DFT results

wurtzite GaN (P63mc), point defect P_N, charge +1, spin 1/2, about C1 symmetry, nucleus: Ga with 3 N at 1.92 to 1.93 Å and 1 P at 2.23 Å, 2.23 Å from the atom with the most spin | DFT-HSE06 | nuclear quadrupole coupling constant (NQCC) of gallium-69: 11.6 MHz | quadrupolar asymmetry parameter η_Q: 0.41 | ∫(ρ↑ − ρ↓) dV over the atom's Voronoi cell: 0.002 electrons | integrated s spin density inside the atomic PAW sphere: -0.003 electrons | net p-electron spin within the atom's projector augmented-wave sphere: -0.003 electrons | integrated d spin density inside the atomic PAW sphere: 0.006 electrons
gaseous Nb(NH2)5, name: pentaamidoniobium | binary-encounter-Bethe (BEB) theory on Hartree-Fock orbitals with an ωB97M-V threshold (remark: not checked against measurements; Hartree-Fock's electronic state may differ from DFT's) | rate coefficient for ionization by electron impact (Maxwell–Boltzmann distribution, k_BT_e = 2 eV): 5.8e-16 m³/s | rate coefficient for ionization by electron impact (Maxwell–Boltzmann distribution, k_BT_e = 3 eV): 4.2e-15 m³/s | rate coefficient for ionization by electron impact (Maxwell–Boltzmann distribution, k_BT_e = 5 eV): 2.5e-14 m³/s | rate coefficient for ionization by electron impact (Maxwell–Boltzmann distribution, k_BT_e = 10 eV): 1.2e-13 m³/s
gaseous ZnHEt, name: ethylhydridozinc | ωB97X-D3(BJ) | Hirshfeld charge q(Zn): 0.42 e | Hirshfeld atomic charge of the terminal H on the Zn centre: -0.18 e | net Hirshfeld charge on the Et ligand: -0.24 e
fcc Ir, point defect Sb_Ir | DFT-PBEsol (remark: this method missed its lab check) | ΔE^f (hydrostatic, ΔV/V_0 = -1.5%): 182 meV | ΔE^f (hydrostatic, ΔV/V_0 = +1.5%): -180 meV | ΔE_f at -2% biaxial strain in the (111) plane: 333 meV | ΔE_f at +2% biaxial strain in the (111) plane: -391 meV | change in defect formation energy at -1% strain under uniaxial stress along [100]: 47 meV | change in defect formation energy at +1% strain under uniaxial stress along [100]: -58 meV
gaseous InMe3(OH2), name: aquatrimethylindium | ωB97M-V//ωB97X-D3(BJ) | In-centred 5p character of the orbital holding the additional electron in the fragmented anion: 47 % | In-centred 5s character of the orbital holding the additional electron in the fragmented anion: 18 % | C-centred 2p character of the orbital holding the additional electron in the fragmented anion: 10 % | H-centred 1s character of the orbital holding the additional electron in the fragmented anion: 9 % | excess-electron orbital weight outside the occupied shells of the isolated atoms (dissociated anion): 10 % | √⟨r²⟩ for the orbital holding the added electron in the fragmented anion: 2.3 Å
4H-CSi, point defect Cr_Si, 4H polytype, charge -2, spin 2, on the quasi-cubic site of Si, about C3v symmetry | DD-PBE0 on HSE06 geometries | sum of C atomic spin populations: 0.25 electrons | sum of Cr atomic spin populations: 3.29 electrons | sum of Si atomic spin populations: 0.46 electrons
hydrogen-terminated Si(001)-2×1 surface, neutral Bi atom on Si's site, 2.36 nm² supercell | r2SCAN+rVV10 (remark: the dopant has lost some of that site's bonds) | mean length of the Bi atom's bonds to the host (in the top atomic layer): 2.68 Å
dissociation of adsorbed Ni(CH2CHCH2) into Ni(CH2CCH2)* and H* on Si-terminated NiSi2(111) | rev-vdW-DF2 (remark: this method puts whole depositions too far uphill) | ΔE_rxn (species adsorbed separately): 0.79 eV
bare amorphous HfO2 substrate, MoO2Cl2 adsorbed, cell footprint 1.19 nm², gas pressure set to 10 Pa | transition-state theory on HSE06-D3(BJ)//r2SCAN+rVV10 (remark: not checked against measurements; one patch of a glass that a learned potential made) | log10 of the equilibrium fractional coverage by the intact molecule at 250 °C, ignoring reactions: 0.0
V_O defect in the interface region of a-SiO2 on a-InGaZnO4, 1.2 Å into the amorphous InGaZnO4 from interface 2, total charge +1, reaction: H in the O vacancy → the vacancy + H on a nearby anion | r2SCAN + harmonic transition-state theory (remark: one path at one site in one model; the products have a lower arrangement; only H's modes are counted; no tunnelling; not checked against measurements) | kinetic isotope effect on the reverse rate constant, k_H/k_D, at 125 °C: 4.4 | kinetic isotope effect on the reverse rate constant, k_H/k_D, at 400 °C: 2.4
polar orthorhombic (Pca21) ZrO2 with Ca on 3.12% of the cation sites and compensating vacancies on 1.56% of the O sites, (001) epitaxial film, biaxial strain of -1%, alloy modelled by one Zr31CaO63 SQS, spatially uniform switching via a tetragonal structure | r2SCAN+rVV10 (remark: not checked against measurements) | ferroelectric switching barrier: 33.8 meV per formula unit | relative energy of the reversed state (initial state = 0, dopants not redistributed): 16.2 meV per formula unit | spontaneous polarisation along c, taken as half the switched charge: 51.6 μC/cm²
bilayer α-In2Se3 with AbBcA BaCcB stacking (tetrahedral sides facing away from each other), biaxially strained by +1%, stacking written from the bottom layer up, anion sites capitalized | HSE06 on r2SCAN+rVV10 geometries (remark: not checked against measurements) | difference in mean electrostatic potential at the atomic sites (upper layer minus lower): 11.3 mV
gas-phase dissociative electron attachment e⁻ + Ru(allyl)I(CO) → Ru(allyl)I⁻ + CO | PBE0-D3(BJ)//ωB97X-D3(BJ) (remark: not checked against measurements) | thermodynamic threshold (T = 0 K): 0.34 eV
amorphous 1:3:6 indium-gallium-zinc oxide, Zn atom (bonded to 4 O at 1.87 to 2.08 Å), undefected host, quenched structure no. 1 | DFT-r2SCAN (remark: such values missed their lab check; a learned potential made the glass; the sign means little, as η is near 1) | C_Q(⁶⁷Zn): 24.7 MHz | η_Q: 0.94
amorphous InZnO_x (In/Zn = 1/1), O atom (bonded to 4 Zn; 2.44 Å from the defect) at interstitial H (charge -1; as a hydroxyl; nearest metals Zn at 2.4 Å, Zn at 2.6 Å, Zn at 2.7 Å, Zn at 2.7 Å and Zn at 2.9 Å) | DFT-r2SCAN (remark: such values missed their lab check; a learned potential made the glass; it may ionize in a larger cell; metals trap two of the electrons, and in HSE06 such forms are almost never as stable as charge +1; includes a lasting rearrangement of the glass) | ¹⁷O quadrupole coupling constant (C_Q): 2.09 MHz | η_Q: 0.19
TiN (100), bare, reaction iPrOH → OiPr* + H* (by O-H scission, with the H going to the surface's N; iPrOH = isopropanol), 1.16 nm² supercell | rev-vdW-DF2//r2SCAN+rVV10 (remark: r2SCAN+rVV10 missed its lab check on barriers) | TS energy relative to separated reactants: -0.44 eV
gas-phase negative ion formation via e⁻ + SbH2F → SbH2⁻ + F | r2SCAN-D4//ωB97X-D3(BJ) (remark: not checked against measurements) | thermodynamic threshold (T = 0 K): 3.01 eV
wurtzite AlN (P63mc), W on Al's site, charge +3 | DFT-r2SCAN (remark: such values missed their lab check, which had only other elements) | initial-state Al 2p core-level binding-energy shift relative to the perfect crystal, averaged over 3 atoms 3.1 Å from the defect center: 1.71 eV | mean Al 2p BE shift vs. defect-free bulk in the initial-state approximation (4 atoms 3.2 Å from the defect centre, lower-valued of 2 groups at this distance): 1.66 eV | average initial-state Al 2p core-level shift (CLS, binding-energy scale) from pristine bulk for 3 atoms in the shell 3.2 Å from the defect center, higher in value of the shell's 2 environments: 1.71 eV
Au adatom defect in free-standing monolayer MoSe2 (2H phase) | DFT-HSE06 (remark: such sites, shapes and spins missed their lab check) | Au height above the top atomic layer in charge state 0: 2.19 Å | Au Bader charge, charge state 0: -0.06 e | total magnetic moment (spin only) in charge state -1: 0.0 Bohr magnetons | shortest Au–Se interatomic distance at charge -1: 2.91 Å | Au height above the top atomic layer in charge state -1: 2.25 Å | Au Bader charge, charge state -1: -0.37 e
isolated neutral S–Cr diatomic system, lowest electronic state found, relative to the separated-atom limit | scalar-relativistic LDA (remark: not checked against measurements) | interaction energy ΔE_int at 1.8 Å: -3.717 eV | interaction energy ΔE_int at 2 Å: -4.411 eV
CHCHCHCHC(ads) → CHCHCHC(ads) + CH(ads) on C54-phase TiSi2(111) with Si termination | rev-vdW-DF2 (remark: the surface itself rearranges) | d(C–C) at the saddle point for the bond being cleaved: 2.10 Å | ν‡ (magnitude of the imaginary frequency, fixed slab): 351 cm^-1 | transition-state net Bader charge of the adsorbate: -3.52 e | zero-point energy contribution to the forward activation barrier: -0.13 eV
an antiparallel bilayer of HfSe2 sliding from AbC AcB to AbC BaC stacking, under a vertical pressure of 8 GPa, sites lettered from the bottom, anions in capitals | r2SCAN+rVV10 (remark: not checked against measurements) | 2D elastic coefficient C11 for an individual layer: 78.9 N/m | 2D elastic coefficient C12 for an individual layer: 14.5 N/m
gas-phase reaction Zn(iPr)Cl → ZnHCl + propene | ωB97M-V//PBE0-D3(BJ) (remark: not checked against measurements) | ΔH_298K for the reaction: 83.9 kJ/mol | reaction Gibbs free energy at 298 K and 1 bar: 39 kJ/mol | reaction Gibbs free energy at 500 K and 1 bar: 7 kJ/mol | reaction Gibbs free energy at 700 K and 1 bar: -25 kJ/mol
diamond cubic Si (Fd-3m), point defect Fe_i, charge +1, spin 3/2, about C3v symmetry, nucleus: Si with 4 Si at 2.35 to 2.36 Å, 4.53 Å from the atom with the most spin, mean of 3 alike | DFT-HSE06 | ∫(ρ↑ − ρ↓) dV over the atom's Voronoi cell: 0.004 electrons | integrated s spin density inside the atomic PAW sphere: 0.001 electrons | net p-electron spin within the atom's projector augmented-wave sphere: 0.002 electrons
amorphous In-Ga-Zn oxide (In:Ga:Zn = 2:1:2), O atom (bonded to 2 In and 1 Ga; 3.56 Å from the defect) at an O vacancy (charge +2; the missing O was bonded to 2 In, 1 Ga and 1 Zn; nearest metals Ga at 2.1 Å, Zn at 2.4 Å, In at 2.4 Å, In at 2.6 Å and Ga at 3.2 Å) | HSE06 on r2SCAN geometries (remark: such values missed their lab check; a learned potential made the glass) | ¹⁷O quadrupole coupling constant (C_Q): 6.47 MHz
reaction NiCp(NO)(g) + AlI3(g) + 9/2 H2(g) → NiAl(s) + CpH(g) + NH3(g) + H2O(g) + 3 HI(g) | rev-vdW-DF2 (remark: this method missed its lab check, putting depositions too far uphill) | ΔE_elec of reaction: -1.79 eV | Gibbs free energy change at 200 °C for gaseous reactants and products each at 1 bar: -1.31 eV | Gibbs free energy change at 300 °C for gaseous reactants and products each at 1 bar: -1.30 eV | Gibbs free energy change at 400 °C for gaseous reactants and products each at 1 bar: -1.28 eV
dysprosium-doped GaN, hexagonal BN-like polymorph with planarity enforced, 8.33% cation-site doping, fully relaxed Ga44Dy4N48 supercell, one special quasi-random structure | r2SCAN+rVV10 (remark: the same calculation in HSE06 missed its lab check; 4f levels left out) | calculated E_gap (counting any defect levels): 1.75 eV
clean and atomically smooth fcc Rh(111) surface, slab cell with in-plane area A = 100 Å^2 | DFT-r2SCAN | top interlayer relaxation Δd_12 (negative = contraction): -1.9 %
a-InGaZnO4, O atom (bonded to 1 Ga and 2 Zn; 2.56 Å from the defect) at an O vacancy (charge 0; the missing O was bonded to 1 In, 1 Ga and 2 Zn; nearest metals Ga at 1.8 Å, In at 2.3 Å, Zn at 2.5 Å, Zn at 2.5 Å and Zn at 3.2 Å) | DFT-r2SCAN (remark: not checked against measurements; a learned potential made the glass; with the core hole its sign may differ) | O 1s binding energy shift in the initial-state approximation, relative to the O mean in the pristine film: -0.47 eV | initial-state contribution to the O 1s binding energy shift, referenced to the same atom with no defect present: 0.27 eV
gas-phase dissociation WO2H(OiPr)⁻ → WO2(OiPr)⁻ + H | ωB97M-V//ωB97X-D3(BJ) (remark: not checked against measurements) | dissociation energy at 0 K: 2.62 eV
polar orthorhombic (Pca21) Hf0.75Zr0.25O2, σ = 0, Hf24Zr8O64 SQS (one configuration), homogeneous P reversal through P4_2/nmc | r2SCAN+rVV10 (remark: not checked against measurements) | ferroelectric switching barrier: 73.4 meV per formula unit | spontaneous polarisation along c, taken as half the switched charge: 53.8 μC/cm²
amorphous InGaO_x (In/Ga = 1/2), Ga atom (with a share of the trapped electrons; neighbours O at 1.88, 1.97, 1.98 and 1.99 Å; nearest metal Ga at 2.72 Å; 1.74 Å from the defect) at an O vacancy (charge 0; the missing O was bonded to 1 In and 2 Ga; nearest metals Ga at 1.6 Å, Ga at 1.7 Å, In at 2.2 Å, In at 3.3 Å and Ga at 3.5 Å) | HSE06 ΔSCF on r2SCAN geometries (remark: not checked against measurements; a learned potential made the glass) | Ga 2p chemical shift in binding energy, referenced to the average of all Ga sites in the defect-free film: -0.25 eV